Calculated properties

Crystal, System, Functional, Remark, Result
GaAs (F-43m) with a substitutional cadmium concentration of 1.4×10²¹ cm⁻³ (6.25% of the gallium sublattice), "periodic neutral impurities, r2SCAN lattice of the undoped host, spin-orbit coupling neglected", r²SCAN, not checked against measurements, "shift of the valence band maximum on doping, referenced to the host atomic cores 0.171 eV; retained spectral weight at the valence band maximum (VBM) 92 %; Cd character of the VBM 4.3 %; change in CBM energy due to doping, with the host atom cores as reference 0.131 eV; retained spectral weight at the conduction band minimum (CBM) 94 %; CBM weight on Cd 1.2 %"
gas-phase ligand exchange Nb(N(CH3)2)5 + AlH3 → NbH(N(CH3)2)4 + AlH2(N(CH3)2), -, collision theory for hard spheres 5 Å across, "not checked against measurements; no saddle was found, and the real rate may be far lower", "upper limit to log₁₀ k at 100 °C (high-pressure limit, k in cm³ molecule⁻¹ s⁻¹) -9.4; upper limit to log₁₀ k at 200 °C (high-pressure limit, k in cm³ molecule⁻¹ s⁻¹) -9.3; upper limit to log₁₀ k at 300 °C (high-pressure limit, k in cm³ molecule⁻¹ s⁻¹) -9.3; upper limit to log₁₀ k at 400 °C (high-pressure limit, k in cm³ molecule⁻¹ s⁻¹) -9.2"
nickel (111) substrate carrying an adsorbed layer of atomic nitrogen, 0.85 nm² surface supercell, rev-vdW-DF2, not checked against measurements; lies above a mixture of thinner and denser layers in rev-vdW-DF2, "mean formation energy per adsorbate at 11.8 per nm², against N2(g) 0.24 eV; mean formation energy per adsorbate at 17.7 per nm², against N2(g) 1.21 eV"
α-cristobalite SiO2(101) terminated by 4.9 non-geminal single silanol groups per nm², "reaction O-Co(C5H5)* + H2O → O-Co(OH)* + CpH (co-reactant's ligand exchange; following O-H* + CoCp2 → O-Co(C5H5)* + CpH; the grafted Co is bonded to one O and one OH of the surface), surface cell area 1.63 nm²", transition-state theory on RPBE//r²SCAN+rVV10, r2SCAN+rVV10 missed its lab check on barriers; a spin crossing wasn't calculated; its electronic state is in doubt; the products lie above the transition state; the reference surface isn't in its lowest form; the reference surface relaxed to a lower form, log10 of the rate coefficient in s⁻¹ for crossing the barrier out of the adsorbed state at 100 °C -2.7; log10 of the rate coefficient in s⁻¹ for crossing the barrier out of the adsorbed state at 200 °C 0.7; log10 of the rate coefficient in s⁻¹ for crossing the barrier out of the adsorbed state at 300 °C 2.9; log10 of the rate coefficient in s⁻¹ for crossing the barrier out of the adsorbed state at 400 °C 4.5